Computed values

[HSE06] an O vacancy near the interface of monoclinic ZrO2(001) on amorphous SiO2, 3.5 Å into the amorphous SiO2 from interface 2, at a site bonded to 2 Si (remark: one site in one model; shallow levels aren't counted; a nearby site is lower; a lower state of another sort isn't counted; includes a wider rearrangement of the stack): stable charge with the Fermi level at the VBM of monoclinic ZrO2 = 2 e, stable charge with the Fermi level at the CBM of monoclinic ZrO2 = 0.00 e
[DD-RSH-CAM] CuAu-ordered GaAlAs₂ (P-4m2, #115), vanadium at the aluminum position, an ordered alloy (remark: less sure for a partly filled d or f shell; this method missed its lab check): transition level above valence band (0/-1) = 1.32 eV, transition level below conduction band (0/-1) = 0.69 eV
[r²SCAN] zincblende GaAs (F-43m, #216), Ga_As-Si_As complex, in its lowest form at each charge (remark: the spin is unsure): relaxation volume (charge 0) = 3.4 Å³, slope of the formation energy with tensile biaxial strain in the (001) plane (charge 0, minimum over orientations) = -63 meV/%, slope of the formation energy with tensile biaxial strain in the (001) plane (charge 0, maximum over orientations) = 52 meV/%, slope of the formation energy with tensile strain under uniaxial stress along [110] (charge 0, minimum over orientations) = -65 meV/%, slope of the formation energy with tensile strain under uniaxial stress along [110] (charge 0, maximum over orientations) = 65 meV/%
[HSE06] ceria (CeO2) (Fm-3m), substitutional Pb impurity at the Ce site (remark: spin-orbit coupling matters here, and is left out; r2SCAN misplaces the host's 4f levels; not converged with the cell's size; the host's gap may be too narrow): transition level above valence band (+4/+3) = 0.53 eV, transition level below conduction band (+4/+3) = 3.10 eV
[HSE06] m-HfO₂, Sc_Hf-W_Hf complex, charge -1, spin 1, about C1 symmetry, nucleus: Hf with 7 O at 2.04 to 2.25 Å, 3.42 Å from the atom with the most spin (remark: hardly checked against measurements for such a metal; the isotropic part lacks core polarization): isotropic ¹⁷⁷Hf hyperfine coupling a = 8.17 MHz, axial ¹⁷⁷Hf hyperfine coupling b (A∥ = a + 2b) = 0.26 MHz
[PBEsol on HSE06 geometries] zincblende SiGe (F-43m, #216), Ni_Si, an ordered alloy, charge +1, spin 1/2, about C3v symmetry, nucleus: Si with 4 Ge at 2.40 Å, 7.86 Å from the atom with the most spin, mean of 3 alike (remark: sensitive to the k-mesh; rough, as it's sensitive to the k-mesh; the isotropic part lacks core polarization): isotropic ²⁹Si hyperfine coupling a = -2.76 MHz, axial ²⁹Si hyperfine coupling b (A∥ = a + 2b) = -1.23 MHz
[CCSD(T)//ωB97X-D3(BJ)] gas-phase insertion reaction of SiF₂ with VCl₄ giving V(SiClF₂)Cl₃ (remark: the same calculation in ωB97M-V missed its lab check on transition metals' reaction enthalpies): reaction enthalpy at 298 K = -118.0 kJ/mol
[PBEsol ΔSCF on r2SCAN+rVV10 geometries] amorphous Ta₂O₅ with 4.7 OH groups/nm², Ta atom (in C8H20N2OTa; bonded to 2 N and O, and to O of the surface) of the adsorbed product of the step O-Ta(NtBu)(NEt2)2* + H2O → O-Ta(NtBu)(NEt2)(OH)* + HNEt2 (earlier: Ta(NtBu)(NEt2)3 binds at O-H and loses NEt2 as HNEt2), coverage 0.79 per nm² (remark: its lab check passed, but had no case like this; one small patch, and a learned potential made the glass; the surface is metastable, as it has a lower form; its calibration, in a metal, may not carry over; the product may have lower forms; less sure for a transition metal in a compound): core-level Ta 4f7/2 binding energy (from the vacuum level of the adsorbate-free surface, calibrated to one measured line) = 29.09 eV
[PBEsol ΔSCF on r2SCAN+rVV10 geometries] a-Si₃N₄ surface at coverages of 4.3 nm⁻² for NH₂ and 4.3 nm⁻² for NH, Cl atom (bonded to Ta; accepting an H bond from N; one of 5 alike) of intact adsorbed TaCl5, coverage 0.86 per nm² (remark: not checked against measurements; one small patch, and a learned potential made the glass; the surface is metastable, as it has a lower form; a bond of the surface opens): core-level Cl 2p3/2 binding-energy shift (relative to Cl bonded to Ta in gaseous TaCl5, a mean over 5 such atoms) = -3.37 eV
[RPBE on rescaled rev-vdW-DF2 geometries] subsurface nitrogen occupying an interstitial position in Si-terminated ZrSi₂(021), axes c < a < b, the most weakly bound atom of an adsorbed layer of 9.8 N atoms/nm² (6 per cell), with the others left on the surface, most stable site 2.58 to 5.16 Å deep (remark: the same calculation in rev-vdW-DF2 missed its lab check on pure metals; the layer reconstructs the surface, and other reconstructions may be lower): energy relative to N on the surface = 1.98 eV
[binary-encounter-Bethe (BEB) theory on Hartree-Fock orbitals with an ωB97M-V threshold] gaseous PdH(hfac), name: (hexafluoroacetylacetonato)hydridopalladium (remark: not checked against measurements): total electron-impact ionization cross section at 10 eV = 0.0410 Å², total electron-impact ionization cross section at 12 eV = 0.301 Å², total electron-impact ionization cross section at 15 eV = 1.06 Å², total electron-impact ionization cross section at 20 eV = 3.35 Å², total electron-impact ionization cross section at 30 eV = 9.16 Å², total electron-impact ionization cross section at 50 eV = 15.8 Å²
[HSE06] Si_2Ge≡Ge• dangling bond with added H, near the SiO₂/relaxed Si₀.₅Ge₀.₅(001) interface, 0.6 Å into the Si0.5Ge0.5 from interface 2 (remark: one site in one model): net spin moment (charge state 0) = 0.00 μB